Simulation summary

Compound, Case, Theory, Remark, ⟨d(N–Ti)⟩ for bonds to the surface [Å], Mean Bader charge of the largest adsorbed fragment of a molecule [e], Dipole moment change per cell with respect to the uninhibited surface (positive end outward = positive) [e Å]
bare TiN(100), "full inhibitor layer of aniline (bound by aniline → C6H6N* + ½ H2), 1.78 nm² cell, 4.5 molecules per nm²", r2SCAN+rVV10, its electronic state is in doubt, 1.97, -0.53, -0.91